Calculated properties

We ran DFT (r2SCAN) on TiNb$_2$AlB$_8$ [P6/mmm] and found that its mean atoms-in-molecules (AIM) basin volume for Ti is 8.2 Å^3, its mean atoms-in-molecules (AIM) basin volume for Nb is 11.7 Å^3, its mean atoms-in-molecules (AIM) basin volume for Al is 4.2 Å^3 and its mean atoms-in-molecules (AIM) basin volume for B is 8.8 Å^3.
When Ti2NbSi [Cmcm] is calculated with DFT (r2SCAN), the mean atoms-in-molecules (AIM) basin volume for Ti is 12.1 Å^3, the mean atoms-in-molecules (AIM) basin volume for Nb is 19.9 Å^3 and the mean atoms-in-molecules (AIM) basin volume for Si is 21.1 Å^3.
When AuAs$_3$ [Pmm2] is calculated with DFT (r2SCAN), the mean atoms-in-molecules (AIM) basin volume for Au is 21.5 Å^3 and the mean atoms-in-molecules (AIM) basin volume for As is 19.5 Å^3.
We ran DFT (r2SCAN) on CoIrP [F$\bar{4}$3m] and found that its mean atoms-in-molecules (AIM) basin volume for Co is 10.1 Å^3, its mean atoms-in-molecules (AIM) basin volume for Ir is 17.1 Å^3 and its mean atoms-in-molecules (AIM) basin volume for P is 11.0 Å^3.
We ran DFT (r2SCAN) on CuPtF$_6$ [P$\bar{1}$] and found that its mean atoms-in-molecules (AIM) basin volume for Cu is 8.6 Å^3, its mean atoms-in-molecules (AIM) basin volume for Pt is 12.2 Å^3 and its mean atoms-in-molecules (AIM) basin volume for F is 12.7 Å^3.
When TlEuPS$_4$ [Pnma] is calculated with r2SCAN+rVV10, the mean atoms-in-molecules (AIM) basin volume for Tl is 29.5 Å^3, the mean atoms-in-molecules (AIM) basin volume for Eu is 20.0 Å^3, the mean atoms-in-molecules (AIM) basin volume for P is 9.8 Å^3 and the mean atoms-in-molecules (AIM) basin volume for S is 28.0 Å^3.
We ran DFT (r2SCAN) on La2Ni4SbP3 [P-4m2] and found that its mean atoms-in-molecules (AIM) basin volume for La is 19.8 Å^3, its mean atoms-in-molecules (AIM) basin volume for Ni is 12.9 Å^3, its mean atoms-in-molecules (AIM) basin volume for Sb is 19.9 Å^3 and its mean atoms-in-molecules (AIM) basin volume for P is 18.3 Å^3.
We ran r2SCAN+rVV10 on C$_6$H$_9$GdO$_9$ [P2$_1$] and found that its mean atoms-in-molecules (AIM) basin volume for Gd is 13.7 Å^3, its mean atoms-in-molecules (AIM) basin volume for H is 4.8 Å^3, its mean atoms-in-molecules (AIM) basin volume for C is 6.3 Å^3 and its mean atoms-in-molecules (AIM) basin volume for O is 15.1 Å^3.
When Na$_6$I$_5$Br [C2/m] is calculated with r2SCAN+rVV10, the mean atoms-in-molecules (AIM) basin volume for Na is 10.1 Å^3, the mean atoms-in-molecules (AIM) basin volume for I is 54.4 Å^3 and the mean atoms-in-molecules (AIM) basin volume for Br is 45.8 Å^3.
We ran r2SCAN+rVV10 on Rb2Ag2SrI6 [C2/m] and found that its mean atoms-in-molecules (AIM) basin volume for Rb is 32.1 Å^3, its mean atoms-in-molecules (AIM) basin volume for Ag is 24.9 Å^3, its mean atoms-in-molecules (AIM) basin volume for Sr is 20.4 Å^3 and its mean atoms-in-molecules (AIM) basin volume for I is 55.4 Å^3.
We ran DFT (r2SCAN) on Sc$_5$RuAu$_4$ [P4/mmm] and found that its mean atoms-in-molecules (AIM) basin volume for Sc is 10.8 Å^3, its mean atoms-in-molecules (AIM) basin volume for Ru is 24.6 Å^3 and its mean atoms-in-molecules (AIM) basin volume for Au is 27.2 Å^3.
We ran DFT (r2SCAN) on Rb$_4$KCd$_3$F$_{12}$ [Im$\bar{3}$m] and found that its mean atoms-in-molecules (AIM) basin volume for Rb is 27.0 Å^3, its mean atoms-in-molecules (AIM) basin volume for K is 16.2 Å^3, its mean atoms-in-molecules (AIM) basin volume for Cd is 13.4 Å^3 and its mean atoms-in-molecules (AIM) basin volume for F is 16.4 Å^3.
We ran DFT (r2SCAN) on V$_6$CrGe [Amm2] and found that its mean atoms-in-molecules (AIM) basin volume for V is 12.0 Å^3, its mean atoms-in-molecules (AIM) basin volume for Cr is 14.1 Å^3 and its mean atoms-in-molecules (AIM) basin volume for Ge is 17.9 Å^3.
When Mg6PtAu2 [P-62m] is calculated with DFT (r2SCAN), the mean atoms-in-molecules (AIM) basin volume for Mg is 6.8 Å^3, the mean atoms-in-molecules (AIM) basin volume for Pt is 45.9 Å^3 and the mean atoms-in-molecules (AIM) basin volume for Au is 42.6 Å^3.
When La2Au4Ga3Bi [P-4m2] is calculated with DFT (r2SCAN), the mean atoms-in-molecules (AIM) basin volume for La is 23.1 Å^3, the mean atoms-in-molecules (AIM) basin volume for Au is 25.6 Å^3, the mean atoms-in-molecules (AIM) basin volume for Ga is 16.5 Å^3 and the mean atoms-in-molecules (AIM) basin volume for Bi is 26.5 Å^3.
When BaHgSn2Br8 [P-1] is calculated with r2SCAN+rVV10, the mean atoms-in-molecules (AIM) basin volume for Ba is 29.1 Å^3, the mean atoms-in-molecules (AIM) basin volume for Hg is 23.2 Å^3, the mean atoms-in-molecules (AIM) basin volume for Sn is 25.7 Å^3 and the mean atoms-in-molecules (AIM) basin volume for Br is 39.6 Å^3.
When Ba$_8$FeNb$_6$O$_{24}$ [C2/m] is calculated with r2SCAN+U, the mean atoms-in-molecules (AIM) basin volume for Ba is 21.7 Å^3, the mean atoms-in-molecules (AIM) basin volume for Fe is 9.3 Å^3, the mean atoms-in-molecules (AIM) basin volume for Nb is 9.1 Å^3 and the mean atoms-in-molecules (AIM) basin volume for O is 13.2 Å^3.
When Ag$_4$SnSe$_4$ [Cmcm] is calculated with r2SCAN+rVV10, the mean atoms-in-molecules (AIM) basin volume for Ag is 21.7 Å^3, the mean atoms-in-molecules (AIM) basin volume for Sn is 22.1 Å^3 and the mean atoms-in-molecules (AIM) basin volume for Se is 29.4 Å^3.
We ran DFT (r2SCAN) on filled skutterudite SrRu$_4$P$_{12}$ and found that its mean atoms-in-molecules (AIM) basin volume for Sr is 16.1 Å^3, its mean atoms-in-molecules (AIM) basin volume for Ru is 15.3 Å^3 and its mean atoms-in-molecules (AIM) basin volume for P is 15.6 Å^3.
We ran r2SCAN+U on CuRuF6 [P-1] and found that its mean atoms-in-molecules (AIM) basin volume for Cu is 9.0 Å^3, its mean atoms-in-molecules (AIM) basin volume for Ru is 10.4 Å^3 and its mean atoms-in-molecules (AIM) basin volume for F is 13.3 Å^3.
When InHf4SiC2 [P-6m2] is calculated with DFT (r2SCAN), the mean atoms-in-molecules (AIM) basin volume for Hf is 13.6 Å^3, the mean atoms-in-molecules (AIM) basin volume for In is 27.3 Å^3, the mean atoms-in-molecules (AIM) basin volume for Si is 22.7 Å^3 and the mean atoms-in-molecules (AIM) basin volume for C is 14.0 Å^3.
When Cd2AlTaO6 [P21/c] is calculated with DFT (r2SCAN), the mean atoms-in-molecules (AIM) basin volume for Cd is 13.2 Å^3, the mean atoms-in-molecules (AIM) basin volume for Al is 3.2 Å^3, the mean atoms-in-molecules (AIM) basin volume for Ta is 8.7 Å^3 and the mean atoms-in-molecules (AIM) basin volume for O is 11.7 Å^3.
When TiRuGe [Ima2] is calculated with DFT (r2SCAN), the mean atoms-in-molecules (AIM) basin volume for Ti is 10.1 Å^3, the mean atoms-in-molecules (AIM) basin volume for Ru is 18.0 Å^3 and the mean atoms-in-molecules (AIM) basin volume for Ge is 16.4 Å^3.
When Ti4Nb3 [I4/mmm] is calculated with DFT (r2SCAN), the mean atoms-in-molecules (AIM) basin volume for Ti is 14.5 Å^3 and the mean atoms-in-molecules (AIM) basin volume for Nb is 21.9 Å^3.
We ran DFT (r2SCAN) on Cu$_2$Au$_3$ [C2/m] and found that its mean atoms-in-molecules (AIM) basin volume for Cu is 11.3 Å^3 and its mean atoms-in-molecules (AIM) basin volume for Au is 17.9 Å^3.
We ran r2SCAN+rVV10 on CsBaNbO$_4$ [P2$_1$/m] and found that its mean atoms-in-molecules (AIM) basin volume for Cs is 37.8 Å^3, its mean atoms-in-molecules (AIM) basin volume for Ba is 25.7 Å^3, its mean atoms-in-molecules (AIM) basin volume for Nb is 11.7 Å^3 and its mean atoms-in-molecules (AIM) basin volume for O is 19.6 Å^3.
When YFe$_{12}$B$_6$ [R$\bar{3}$m] is calculated with DFT (r2SCAN), the mean atoms-in-molecules (AIM) basin volume for Y is 14.5 Å^3, the mean atoms-in-molecules (AIM) basin volume for Fe is 10.7 Å^3 and the mean atoms-in-molecules (AIM) basin volume for B is 9.3 Å^3.
When Sr$_2$InTaO$_6$ [Fm$\bar{3}$m] is calculated with DFT (r2SCAN), the mean atoms-in-molecules (AIM) basin volume for Sr is 17.1 Å^3, the mean atoms-in-molecules (AIM) basin volume for In is 10.6 Å^3, the mean atoms-in-molecules (AIM) basin volume for Ta is 8.6 Å^3 and the mean atoms-in-molecules (AIM) basin volume for O is 13.9 Å^3.
When Ba4Cu3ScO9 [Pm-3n] is calculated with DFT (r2SCAN), the mean atoms-in-molecules (AIM) basin volume for Ba is 22.4 Å^3, the mean atoms-in-molecules (AIM) basin volume for Cu is 12.5 Å^3, the mean atoms-in-molecules (AIM) basin volume for Sc is 8.3 Å^3 and the mean atoms-in-molecules (AIM) basin volume for O is 12.8 Å^3.
When Y$_3$Mg$_3$CuAg$_2$ [P$\bar{6}$2m] is calculated with DFT (r2SCAN), the mean atoms-in-molecules (AIM) basin volume for Y is 18.5 Å^3, the mean atoms-in-molecules (AIM) basin volume for Mg is 9.6 Å^3, the mean atoms-in-molecules (AIM) basin volume for Cu is 41.1 Å^3 and the mean atoms-in-molecules (AIM) basin volume for Ag is 39.8 Å^3.
When Nb$_4$WSi$_3$ [I4/mcm] is calculated with DFT (r2SCAN), the mean atoms-in-molecules (AIM) basin volume for Nb is 14.5 Å^3, the mean atoms-in-molecules (AIM) basin volume for W is 16.7 Å^3 and the mean atoms-in-molecules (AIM) basin volume for Si is 16.8 Å^3.
We ran DFT (r2SCAN) on NiRh3 [P4/mmm] and found that its mean atoms-in-molecules (AIM) basin volume for Ni is 10.6 Å^3 and its mean atoms-in-molecules (AIM) basin volume for Rh is 13.9 Å^3.